Calculated properties

| Crystal | Symmetry | Theory | Remark | Result |
|---|---|---|---|---|
| Al6Co2NiRh3 | Pm | PET-OMat-S (machine-learned potential) | - | bulk modulus B_0 176 GPa |
| sodium phosphide | Pm-3m | AFQMC | - | cohesive energy 2.026 eV atom⁻¹ |
| Al2Au2HfNi2Zr | P3m1 | DFT-PBEsol | - | formation enthalpy -0.6 eV atom⁻¹ |
| MgNi2O3 | C2/c | DFT-r2SCAN | not the ground state | largest on-site spin moment 1.677 Bohr magnetons; total energy with respect to the Immm-ordered phase 0.086 meV per atom |